Simulation summary

crystal & case & theory & remark & ¹¹⁵In nuclear quadrupole coupling constant (C_Q) [MHz] \\
\hline
non-crystalline InGaZnO4 formed by cooling at 3 kelvin per picosecond & In atom (bonded to 6 O at 2.07 to 2.51 Å), defect-free, melt-quenched sample 2 & r2SCAN with semicore states & such values missed their lab check, which had only other elements; a learned potential made the glass & -292 \\